First-principles data

Formula, Symmetry, System, Method, Remark, Result
SnZrBa₂O₆, P4/mmm, "(001) biaxial strain, ε = -1.2%", MACE-MPA-0 (machine-learned potential), -, E(ε) − E(0) 4.070 meV per atom; mean in-plane stress σ∥ (positive = tensile) -3.706 GPa
TaTiSi₄, Amm2, "(001) plane strained biaxially by +1.5%, remaining dimensions unchanged", MACE-MPA-0 (machine-learned potential), -, E(ε) − E(0) 8.779 meV per atom; mean in-plane stress σ∥ (positive = tensile) 6.273 GPa
MoWNb₂Se₈, Imm2, "(010) biaxial strain, ε = +1%", PBE+D3(BJ), -, E(ε) − E(0) 2.394 meV per atom; mean in-plane stress σ∥ (positive = tensile) 1.992 GPa
ZrHf₂Se₆, P3̄m1, "(0001) biaxial strain, ε = +2.4%", PET-OMat-S+D3(BJ) (machine-learned potential), -, E(ε) − E(0) 11.54 meV per atom; mean in-plane stress σ∥ (positive = tensile) 3.041 GPa
NiCo₂Fe₃, P4/mmm, applied [100]–[001] shear of +5.4%, MACE-MPA-0 (machine-learned potential), -, E(ε) − E(0) 14.12 meV per atom; shear stress component 7.142 GPa
vesignieite (BaH₂Cu₃V₂O₁₀), C2/m, "(010) plane strained biaxially by +2%, remaining dimensions unchanged", PET-MAD-S 1.6 (machine-learned potential), -, E(ε) − E(0) 5.529 meV per atom; mean in-plane stress σ∥ (positive = tensile) 3.562 GPa
Pb₂TlIr₂, P3̄m1, uniaxial [0001] strain of +2.4%, GGA-PBE, doubtful: it includes the strain energy of another functional's geometry, E(ε) − E(0) -5.056 meV per atom
cubic TiBaO₃, -, "(001) biaxial strain, ε = +2%", rigid-ion Morse (force field), -, E(ε) − E(0) 6.261 meV per atom; mean in-plane stress σ∥ (positive = tensile) 3.805 GPa
Ga2AlAs3, I-4m2, +1% uniaxial strain along [110], GGA-PBE, -, E(ε) − E(0) 0.518 meV per atom; uniaxial tensile stress (negative in compression) 0.753 GPa
A-type Y₂O₃, P3̄m1, "(101̄0) biaxial strain, ε = -1%", CHGNet 0.3.0 (machine-learned potential), -, E(ε) − E(0) 0.532 meV per atom; mean in-plane stress σ∥ (positive = tensile) -0.686 GPa
VTl₃Se₄, I4̄3m, "(001) biaxial strain, ε = -4.5%", GGA-PBEsol, -, E(ε) − E(0) 23.85 meV per atom; mean in-plane stress σ∥ (positive = tensile) -3.088 GPa
Al₃Ga₅Se₆S₂, P3m1, "(0001) plane strained biaxially by +2%, remaining dimensions unchanged", SevenNet-0+D3(BJ) (machine-learned potential), -, E(ε) − E(0) 5.707 meV per atom; mean in-plane stress σ∥ (positive = tensile) 1.871 GPa